Computed values

r2SCAN run on SrCa3Ge6 in Pm finished: D_calc = 3.750 g/cc, average nearest-neighbour interatomic distance = 2.694 angstrom, cell parameter a = 6.602 angstrom, unit cell dimension b = 4.341 angstrom, unit-cell edge length c = 9.948 angstrom, angle between the a and c axes of the conventional cell = 91.22 degrees
HSE06@PBE run on orthorhombic BaSe2Mo2O11 in Cmc2_1, (010) in-plane biaxial strain of +1.5% finished: calculated bandgap energy = 4.21 eV
HSE06 run on tetragonal Mg3NbAu4 in P4/mmm, (001) in-plane biaxial strain of +1% finished: atomic volume = 17.6 Å³/atom
MS-PBEl run on CdHg3S2Te2 in R3m, +2% uniaxial strain along [1-100], other dimensions held finished: strain energy = 2.108 meV per atom, axial stress under uniaxial loading (tensile positive) = 1.217 GPa
MN15-L run on cubic CoAu3 in Pm-3m, using the CoPt3 cell parameters finished: DOS within ~0.2 eV of E_F = 0.438 states/eV per atom, average v_F = 5.532 10⁵ m/s, largest atomic spin magnetic moment = 2.210 Bohr magnetons
G0W0+BSE run on orthorhombic Al4CO4 in Cmc2_1, (001) biaxial strain, ε_∥ = +2%, ε_⊥ = 0 finished: index of refraction n at a wavelength of 589 nm accounting for electron-hole attraction = 1.864 [expt.: unstrained Al4CO4 (orthorhombic): refractive index = 2.01 (at 589 nm, greatest principal value)]
HSE06 run on rhombohedral Hg3SnZnTe5 in R3m, using the Pb3SnZnTe5 cell parameters (remark: doubtful: a control may not isolate what it is meant to, or may not be quite as described) finished: calculated bandgap energy = 0.00 eV
r2SCAN run on tetragonal ordered ReCoPdGa0.5Al0.5 in P-4m2 finished: net spin moment = 0.60 μB per atom